Computed values

Ti2CN [R-3m, #166], B_{N}, 1/7 substitution
functional: r²SCAN
substitutional energy: 2.87 eV